Simulation summary

Calculations on FeZn in Pmma, No. 51 with r²SCAN yield an electric field gradient Vzz at Fe of 2.49 ×10²¹ V/m², a η of the EFG at Fe of 0.04, an electric field gradient Vzz at Zn of 2.04 ×10²¹ V/m², a η of the EFG at Zn of 0.36, an abs(CQ) for Zn of 6.02 MHz and a max. NQR freq. (Zn) of 1.76 MHz.